DFT results

three-coordinate Ge site (all three neighbors Si) close to the interface in SiO$_2$-covered unstrained Si$_{0.75}$Ge$_{0.25}$(001), 0.5 Å into the Si0.75Ge0.25 from interface 2, total charge 0, reaction: Ge• + H2 → Ge-H + H
functional: RPBE
remark: one path at one site in one model; the released atom ends up bonded, not free; the reactants have a lower arrangement; the same calculation in HSE06 missed its lab check
initial-state energy relative to the isolated neutral dangling bond and gas-phase H$_2$: 1.06 eV

silicon dangling bond with two Si neighbors and one O neighbor, near the interface of a HfO$_2$/SiO$_2$ bilayer on Si(001), 0.5 Å into the Si from interface 4, the lower (001) face of Si against SiO2, total charge 0, reaction: Si• + H2 → Si-H + H
functional: HSE06
remark: one path at one site in one model; the released atom ends up bonded, not free; this method missed its lab check
initial-state energy relative to the isolated neutral dangling bond and gas-phase H$_2$: -0.11 eV
ΔE$_{TS}$ vs. DB⁰ + H$_2$(g): 0.91 eV
reaction energy referenced to isolated reactants, with the products fully separated: 0.89 eV

•N≡Ga3 center near the Si$_3$N$_4$ interface with polar GaN surfaces, 0.8 Å into the GaN from interface 2, the N face, (000-1), of GaN against Si3N4, total charge 0, reaction: N• + H2 → N-H + H
functional: HSE06
remark: one path at one site in one model; the released atom ends up bonded, not free; the reactants have a lower arrangement; not checked against measurements
initial-state energy relative to the isolated neutral dangling bond and gas-phase H$_2$: 0.41 eV

SiO2 on Si(001), Si dangling bond (backed by three Si, a model of the Pb1 centre) near the interface, 0.6 Å into the Si from interface 2, total charge 0, reaction: Si• + H2 → Si-H + H
functional: LC-ωPBE
remark: one path at one site in one model; the same calculation in HSE06 missed its lab check
initial-state energy relative to the isolated neutral dangling bond and gas-phase H$_2$: 0.15 eV
ΔE$_{TS}$ vs. DB⁰ + H$_2$(g): 1.14 eV
reaction energy referenced to isolated reactants, with the products fully separated: 0.93 eV